Simulation summary

[r²SCAN] SrNb2As2 (#139): volume-specific absorption cross-section σ_abs/V of a small sphere in H₂O (400–700 nm) = 13 μm²/μm³, volume-specific absorption cross-section σ_abs/V of a small sphere in H₂O (700–1350 nm) = 7.6 μm²/μm³
[r2SCAN+rVV10] RaMg2As2 (#164): E_above_hull = 0.0 meV atom⁻¹, cohesive energy per atom = 3.37 eV atom⁻¹, ρ = 5.06 g/cm³, formation enthalpy with spin-orbit coupling = -1.084 eV atom⁻¹